{"formula": "TaCo2B2", "sg": "I4/mmm", "case": "(110) surface, no spin", "xc": "r2SCAN meta-GGA", "work function [eV]": 4.33}
{"formula": "Rh4Zn3Ge", "sg": "P4/mmm, no. 123", "xc": "r2SCAN, Reuss's bound at 300 K", "bulk modulus in the Reuss approximation at room temperature from the r2SCAN meta-GGA [GPa]": 194.7}